Computed values

rev-vdW-DF2 run on reaction Rh(C2H4)2(acac)* → Rh(CH3C(O)CHC(CH2)O)(C2H4)2* + H* on Rh(211) precovered with 5.6 Al per nm², 1.78 nm² cell, acac: acetylacetonate (remark: this method missed its lab check on clean surfaces' barriers) finished: saddle-point energy with respect to the gaseous reactant = -2.34 eV
rev-vdW-DF2 run on SiCl₄* ⟶ SiCl₃* + Cl* on a 9.0 nm⁻² Cl-precovered, Si-terminated CoSi₂(111) surface, 1.12 nm² cell (remark: this method missed its lab check on clean surfaces' barriers; the barrier may be too high, as the path starts above the reactants' lowest state; the saddle has no imaginary mode on a rigid slab; the surface itself rearranges; the layer rearranges into a higher form than its reference, and a lower one may exist; may include a further rebuilding of the surface; the saddle is mainly another motion than the bond's breaking) finished: saddle-point energy with respect to the gaseous reactant = 2.91 eV, E_TS(covered) − E_TS(clean), both relative to the gas phase = 2.26 eV